When a (100) film of IrPTe (about 10 Å thick (on the ordered crystal's own axes), with S for the outermost Te) is calculated with LDA, the DOS near E_F (about ±0.2 eV) is 0.452 states/eV per atom.
When the (001) surface of Nb2W2Mo3 [C2/m] (21.1 Å film) is calculated with SG4, the DOS near E_F (about ±0.2 eV) is 0.629 states/eV per atom.
When the (11-20) surface of BaSc2S3 [P-3m1] (3.8 Å film) is calculated with vdW-DF3-opt2, the DOS near E_F (about ±0.2 eV) is 0.662 states/eV per atom.
When Ti3Ru4Zn [R-3m] is calculated with HSE06, the DOS near E_F (about ±0.2 eV) is 0.452 states/eV per atom.
When the (1 1 0) surface plane of Ti3Ru2 [P4/mmm] (8.6 Å thick) is calculated with HSE06, the DOS near E_F (about ±0.2 eV) is 0.499 states/eV per atom.
When the (1 0 0) surface plane of Au3Ag4 [C2/m] (12.3 Å thick) is calculated with HISS (remark: doubtful), the DOS near E_F (about ±0.2 eV) is 0.226 states/eV per atom.
We ran HISS on the (001) surface of Ti6Ru5Ir [Immm] (19.4 Å film) and found that its DOS near E_F (about ±0.2 eV) is 0.351 states/eV per atom.
When the (001) surface of NbCuSn [Pnma] (11.8 Å film) is calculated with PBEsol, the DOS near E_F (about ±0.2 eV) is 0.554 states/eV per atom.